Simulation summary

With PBE, we obtain for Mo₂WSi₆(001) (space group C222) (film thickness 13.2 Å) (remark: doubtful: it includes the strain energy of another functional's geometry) an E_surf of 1.93 J/m².